{"compound": "tantalum cobalt gallium antimonide (Ta2Co2GaSb)", "space_group": "I-42d, #122", "system": "temperature: 300 K", "method": "r2SCAN", "κ_L along a in a single 100 nm grain [W/(m K)]": 8.9, "phonon thermal conductivity in the b direction inside one 100 nm grain [W/(m K)]": 8.9, "grain-interior phonon thermal conductivity parallel to c at 100 nm grain size [W/(m K)]": 7.3}
{"compound": "manganese indium fluoride (MnIn2F6)", "space_group": "P-1, #2", "system": "temperature: 300 K", "method": "r²SCAN+U", "κ_L along a in a single 100 nm grain [W/(m K)]": 1.4, "phonon thermal conductivity in the b direction inside one 100 nm grain [W/(m K)]": 1.6, "grain-interior phonon thermal conductivity parallel to c at 100 nm grain size [W/(m K)]": 1.7}
{"compound": "Ba2YS3", "space_group": "C2/m", "system": "at 300 K", "method": "r²SCAN+rVV10", "remark": "metallic, and in good metals electrons carry most of the heat; the lattice part leaves out scattering by electrons, so may be too high", "κ_L along a in a single 100 nm grain [W/(m K)]": 3.6, "phonon thermal conductivity in the b direction inside one 100 nm grain [W/(m K)]": 3.3, "grain-interior phonon thermal conductivity parallel to c at 100 nm grain size [W/(m K)]": 3.3}
{"compound": "sodium lithium telluride (NaLiTe)", "space_group": "Pnma, #62", "system": "temperature: 300 K", "method": "r²SCAN+rVV10", "κ_L along a in a single 100 nm grain [W/(m K)]": 1.6, "phonon thermal conductivity in the b direction inside one 100 nm grain [W/(m K)]": 1.9, "grain-interior phonon thermal conductivity parallel to c at 100 nm grain size [W/(m K)]": 1.6}
{"compound": "CaAs2O6", "space_group": "P63/mcm", "system": "at 600 K", "method": "r2SCAN", "κ_L along a in a single 100 nm grain [W/(m K)]": 8.1, "phonon thermal conductivity in the b direction inside one 100 nm grain [W/(m K)]": 8.1, "grain-interior phonon thermal conductivity parallel to c at 100 nm grain size [W/(m K)]": 3.1}
{"compound": "delafossite SmCuO2", "system": "temperature: 600 K", "method": "r2SCAN", "κ_L along a in a single 100 nm grain [W/(m K)]": 3.1, "phonon thermal conductivity in the b direction inside one 100 nm grain [W/(m K)]": 3.1, "grain-interior phonon thermal conductivity parallel to c at 100 nm grain size [W/(m K)]": 3.2}
{"compound": "barium strontium ruthenium oxide (Ba2SrRuO6)", "space_group": "I4/m, #87", "system": "temperature: 300 K", "method": "r2SCAN", "κ_L along a in a single 100 nm grain [W/(m K)]": 0.97, "phonon thermal conductivity in the b direction inside one 100 nm grain [W/(m K)]": 0.97, "grain-interior phonon thermal conductivity parallel to c at 100 nm grain size [W/(m K)]": 1.0}
{"compound": "BaNiF5", "space_group": "P212121", "system": "at 300 K", "method": "r²SCAN+U", "κ_L along a in a single 100 nm grain [W/(m K)]": 1.3, "phonon thermal conductivity in the b direction inside one 100 nm grain [W/(m K)]": 1.3, "grain-interior phonon thermal conductivity parallel to c at 100 nm grain size [W/(m K)]": 1.3}
{"compound": "calcium hexafluoroplatinate", "space_group": "P-31c, #163", "system": "temperature: 300 K", "method": "r2SCAN", "κ_L along a in a single 100 nm grain [W/(m K)]": 1.4, "phonon thermal conductivity in the b direction inside one 100 nm grain [W/(m K)]": 1.4, "grain-interior phonon thermal conductivity parallel to c at 100 nm grain size [W/(m K)]": 2.8}
{"compound": "zinc manganese fluoride (ZnMnF6)", "space_group": "P-31c, #163", "system": "temperature: 300 K", "method": "r²SCAN+U", "κ_L along a in a single 100 nm grain [W/(m K)]": 3.2, "phonon thermal conductivity in the b direction inside one 100 nm grain [W/(m K)]": 3.2, "grain-interior phonon thermal conductivity parallel to c at 100 nm grain size [W/(m K)]": 4.6}
{"compound": "InAlO3", "space_group": "Pnma", "system": "at 600 K", "method": "r2SCAN", "κ_L along a in a single 100 nm grain [W/(m K)]": 3.0, "phonon thermal conductivity in the b direction inside one 100 nm grain [W/(m K)]": 2.9, "grain-interior phonon thermal conductivity parallel to c at 100 nm grain size [W/(m K)]": 3.0}
{"compound": "MgTiTeO6", "space_group": "P-31c, #163", "system": "temperature: 300 K", "method": "r2SCAN", "κ_L along a in a single 100 nm grain [W/(m K)]": 5.6, "phonon thermal conductivity in the b direction inside one 100 nm grain [W/(m K)]": 5.6, "grain-interior phonon thermal conductivity parallel to c at 100 nm grain size [W/(m K)]": 3.5}
{"compound": "PdGeF6", "space_group": "R-3", "system": "at 600 K", "method": "r2SCAN", "κ_L along a in a single 100 nm grain [W/(m K)]": 2.5, "phonon thermal conductivity in the b direction inside one 100 nm grain [W/(m K)]": 2.5, "grain-interior phonon thermal conductivity parallel to c at 100 nm grain size [W/(m K)]": 3.2}
{"compound": "Ba4SrTe5", "space_group": "R-3m", "system": "at 300 K", "method": "r²SCAN+rVV10", "κ_L along a in a single 100 nm grain [W/(m K)]": 4.5, "phonon thermal conductivity in the b direction inside one 100 nm grain [W/(m K)]": 4.5, "grain-interior phonon thermal conductivity parallel to c at 100 nm grain size [W/(m K)]": 4.2}
{"compound": "K2LiInAs2", "space_group": "Cmce", "system": "at 300 K", "method": "r²SCAN+rVV10", "κ_L along a in a single 100 nm grain [W/(m K)]": 1.8, "phonon thermal conductivity in the b direction inside one 100 nm grain [W/(m K)]": 0.78, "grain-interior phonon thermal conductivity parallel to c at 100 nm grain size [W/(m K)]": 1.7}
{"compound": "SnP2Se6", "space_group": "R3, #146", "system": "temperature: 600 K", "method": "r²SCAN+rVV10", "κ_L along a in a single 100 nm grain [W/(m K)]": 1.1, "phonon thermal conductivity in the b direction inside one 100 nm grain [W/(m K)]": 1.1, "grain-interior phonon thermal conductivity parallel to c at 100 nm grain size [W/(m K)]": 0.33}